compound, space group, case, theory, remark, result, measured
orthorhombic Co1 Ru1, Pmma, -, r²SCAN, -, E_form 0.18 eV/atom, -
K3NaCd2Bi2O, Immm, (010) surface, r²SCAN, -, specific surface energy 0.30 J/m2, -
monoclinic Ac2 I3 N1, C2/m, -, vdW-DF-cx, -, calculated density 6.66 g/cm^3; formation energy ΔEcp relative to the most competing phases 52 meV/atom, -
monoclinic In1 O5 Rh1 Ti1, Cc, -, r²SCAN, -, E_form -2.04 eV/atom, -
tetragonal Co1 Cr5 Ga3, P4/nmm, -, r²SCAN, -, calculated band-gap energy 0.00 eV, -
monoclinic C1 Ti2 Zr1, Cm, -, r²SCAN, -, magnetic moment 0.00 Bohr magnetons per atom, -
monoclinic N4 W1 Y2, P2₁/c, -, r²SCAN, -, calculated density 7.02 g/cm^3; formation energy ΔEcp relative to the most competing phases -8 meV/atom; E_coh per atom 6.49 eV/atom, -
Cs4NaPbNS3, P1, -, r²SCAN, -, E_form -0.98 eV/atom, -
Fe2Nb4O13, Cmmm, -, r²SCAN, -, magnetic moment 0.00 Bohr magnetons per atom, -
Ni3Fe2CrO7F, Imma, (001) surface, r²SCAN+U, may be polar, specific surface energy 1.62 J/m2, -
triclinic Ge5 Nb1, P1̄, -, r²SCAN, -, calculated density 6.36 g/cm^3; formation energy ΔEcp relative to the most competing phases 104 meV/atom; E_coh per atom 4.37 eV/atom; DOS(EF) 0.17 per eV per atom, -
Sb2Te3, P-3m1, -, vdW-DF3-opt2, -, magnetic moment 0.00 Bohr magnetons per atom, -
tetragonal Cr1 H4 V1, P4/mmm, -, r²SCAN, -, reaction energy for H₂ evolution 0.12 eV per molecule; relative mass loss Δm/m0 for the first H₂ release step 1.88 %, -
tetragonal Cd1 N2 Si1, I4̄2d, -, r²SCAN, -, magnetic moment 0.00 Bohr magnetons per atom, -
tetragonal Bi1 In1 Nb3, P4/nmm, -, r²SCAN+rVV10, -, atomic volume 21.2 Å³/atom, -
rhombohedral Ni1 O5 Zn4, R3m, -, r²SCAN+U, -, B0 150 GPa, -
orthorhombic Hf2 Se5, Pmm2, -, r²SCAN+rVV10, -, calculated min. direct gap 0.77 eV, -
(331)-oriented cubic Ag1 Cs2 F6 Sc1 surface, Fm3̄m, -, r²SCAN, -, specific surface energy 0.43 J/m2, -
monoclinic N1 Ta4, C2/m, -, r²SCAN, -, magnetic moment 0.00 Bohr magnetons per atom, -
Ti6Mn9Ga2Si, P6322, -, GGA-PBEsol, -, E_form -0.39 eV/atom, -
tetragonal Cu1 V1, P4/mmm, -, r²SCAN, -, magnetic moment 0.00 Bohr magnetons per atom, -
orthorhombic Mg1 Se1, Pnma, -, HSE, -, calculated band-gap energy 3.28 eV, "Mg1 Se1 (zincblende, F-43m): band gap 4.0 eV"
Heusler Co₂TiSi, -, -, r²SCAN, -, shear modulus 117 GPa; E 298 GPa, -
rhombohedral Fe6 Ge1 O8, R3̄, start: HSE06, DFT (HSE06), -, HSE06 band gap before the G0W0 quasiparticle correction 2.54 eV, -
orthorhombic Ba3 O5 Ru1, Pnma, -, r²SCAN, -, calculated density 6.13 g/cm^3; formation energy ΔEcp relative to the most competing phases 85 meV/atom; E_coh per atom 5.27 eV/atom, -
triclinic Bi1 Ir5, P1̄, -, r²SCAN, -, atomic volume 18.3 Å³/atom, -
orthorhombic F7 Pt1 Ti1, Ama2, -, HSE06+D3, -, calculated band-gap energy 3.20 eV, -
rhombohedral Ba2 Ir1 Mg1 O6, R3̄m, -, HSE, -, calculated band-gap energy 1.94 eV, -
tetragonal Ca1 La3 Mg5, P4/nmm, -, r²SCAN, -, atomic volume 30.4 Å³/atom, -
TlNbF6, Fm-3m, -, r²SCAN, -, B0 15 GPa, -
monoclinic Sb4 Sc3 Sr3, Cm, -, r²SCAN, -, calculated density 4.62 g/cm^3; formation energy ΔEcp relative to the most competing phases 110 meV/atom; E_coh per atom 3.79 eV/atom; DOS(EF) 0.44 per eV per atom, -
Ba2Sm2Mn4O11, P2, -, r²SCAN, -, current spin polarization along the optimal direction 0.00 %; largest altermagnetic band splitting 0.00 eV; average altermagnetic (AM) splitting of opposite-spin bands 0.000 eV; energy by which the lowest altermagnetic ordering is favored over its best non-AM competitor -4.6 meV per magnetic atom, -